compound; space group; case; functional; result
La4ZnAl2; R-3m; (10-11)-oriented surface, t_film = 8.9 Å; HISS; average DOS within approximately ±0.2 eV of the Fermi level 0.651 states/eV per atom
paratellurite (tellurium dioxide); -; (101)-oriented surface, t_film = 8.1 Å; HISS; E_vac − E_CBM 3.19 eV
In2STe2; Cm; neutral vacancy on the S sublattice, relative to the pure elements, supercell of 35 atoms; r2SCAN; defect formation enthalpy ΔH_f 1.38 eV
Mn2Fe4Co; R3m; (11-20)-oriented surface, t_film = 4.9 Å; MEAM (force field); surface energy γ 2.03 J m-2